Calculated properties

a vacuum-separated HfO₂ (111) slab containing 5 cation planes and constructed from the non-centrosymmetric orthorhombic structure (space group Pca2_1) (polarization along c, 1 Cl⁻ adsorbed on the positive surface and 1 H⁺ on the negative surface per 45 Å² cell) was studied in r²SCAN+rVV10 (remark: not checked against measurements), where its polar displacement at the film center normalized to the bulk value (along the bulk polar direction) equals 103 %, its modulus of the in-plane polar displacement uIP (cations relative to anions, slab centre) equals 0.233 Å and its cation off-centring towards the positive face, measured relative to the anions at the film centre equals 0.180 Å.
a vacuum-separated ZrO₂ (001) slab containing 6 cation planes and constructed from the non-centrosymmetric orthorhombic structure (space group Pca2_1) (bulk P ∥ c, 1×2 cell, 2 × [OH⁻(ads) on the +P face, H⁺(ads) on the −P face] per 53 Å² cell) was studied in r²SCAN+rVV10 (remark: not checked against measurements), where its polar displacement at the film center normalized to the bulk value (along the bulk polar direction) equals 108 %, its modulus of the in-plane polar displacement uIP (cations relative to anions, slab centre) equals 0.015 Å and its cation off-centring towards the positive face, measured relative to the anions at the film centre equals 0.312 Å.
Within r²SCAN+rVV10, a vacuum-separated Hf₀.₅Zr₀.₅O₂ (011) slab containing 10 cation planes and constructed from the non-centrosymmetric orthorhombic structure (space group Pca2_1) (bare faces, alternately stacked Hf and Zr planes, polar direction parallel to c) (remark: not checked against measurements; it may have no barrier to the lower form; only metastable) is found to have a polar displacement at the film center normalized to the bulk value (along the bulk polar direction) of 67 %, a modulus of the in-plane polar displacement uIP (cations relative to anions, slab centre) of 0.203 Å and a cation off-centring towards the positive face, measured relative to the anions at the film centre of 0.070 Å.
Within r²SCAN+rVV10, a substrate-free film of 10 cation layers cut parallel to (0001) from a wurtzite-type AlN crystal (P63mc) (clean slab) (remark: not checked against measurements) is found to have a polar displacement at the film center normalized to the bulk value (along the bulk polar direction) of 92 %, a modulus of the in-plane polar displacement uIP (cations relative to anions, slab centre) of 0.000 Å and a cation off-centring towards the positive face, measured relative to the anions at the film centre of 0.541 Å.
Within r²SCAN+rVV10, a substrate-free film of 8 cation layers cut parallel to (112̄0) from a wurtzite-type ZnO crystal (P63mc) (clean slab) (remark: not checked against measurements) is found to have a polar displacement at the film center normalized to the bulk value (along the bulk polar direction) of 102 %, a modulus of the in-plane polar displacement uIP (cations relative to anions, slab centre) of 0.636 Å and a size of the out-of-plane polar shift between the cation and anion sublattices in the middle of the film of 0.001 Å.
Within r²SCAN+rVV10, a free-standing (11-20) film of 3 cation layers cut from wurtzite (P63mc) GaN (bare) (remark: not checked against measurements) is found to have a polar displacement at the film center normalized to the bulk value (along the bulk polar direction) of 110 %, a modulus of the in-plane polar displacement uIP (cations relative to anions, slab centre) of 0.704 Å and a size of the out-of-plane polar shift between the cation and anion sublattices in the middle of the film of 0.000 Å.